Simulation summary

Within HSE06, CsAlSiO$_4$ [Pnc2, No. 30] (remark: doubtful: it includes the strain energy of another functional's geometry) is found to have an energy per atom referenced to the Pna21 atomic arrangement of 98.32 meV per atom.